Calculated properties

DFT-PBE predicts that Ti (Fm-3m) has a unit cell dimension a of 4.104 angstrom. In experiments on Ti (fcc, Fm-3m), a = 4.02 Å (film, nanostructure, nanocrystalline, initial growth stage, ion-beam sputtered).

DFT-PBE gives ordered Cd$_{0.5}$Zn$_{0.5}$Te (No. 156) a unit cell dimension a of 4.510 angstrom, a c-axis lattice parameter of 14.92 angstrom, a ρ of 5.473 g/cm³, a mean NN distance of 2.742 angstrom and a smallest interatomic separation of 2.680 angstrom.

optB88-vdW gives the Be$_2$MnCo(1 1 0) surface (No. 225) (film thickness 3.7 Å) a net magnetization of 0.98 μ_B/atom.

DFT-PBE gives ordered SnGe$_{0.5}$Si$_{0.5}$CN$_4$ (No. 6) an enthalpy of formation of 0.41 eV atom⁻¹.